PET-OMat-S (machine-learned potential) run on NbIrGe (P-42m) finished: min. optical phonon freq. at Γ (imag. as negative) = 100.4 1/cm
SevenNet-0 (machine-learned potential) run on CoNi2Ag3In6 (Pm) finished: min. optical phonon freq. at Γ (imag. as negative) = 27.04 1/cm
EAM (force field) run on TaFeNi2 (I4/mmm) finished: min. optical phonon freq. at Γ (imag. as negative) = 153.6 1/cm
PET-OMat-S (machine-learned potential) run on FeCo4Cu3 (Pmmm) finished: min. optical phonon freq. at Γ (imag. as negative) = 134.2 1/cm
SevenNet-l3i5 (machine-learned potential) run on Ru2NiPdSi2 (P4/mmm) finished: min. optical phonon freq. at Γ (imag. as negative) = 61.16 1/cm
PET-OMAD-S (machine-learned potential) run on Nb3Mo3PbGe (R3) finished: min. optical phonon freq. at Γ (imag. as negative) = 101.8 1/cm
SevenNet-0 (machine-learned potential) run on BaDyO6I (P312) finished: min. optical phonon freq. at Γ (imag. as negative) = 60.24 1/cm
SevenNet-0 (machine-learned potential) run on TiPtAu (I4mm) finished: min. optical phonon freq. at Γ (imag. as negative) = 68.97 1/cm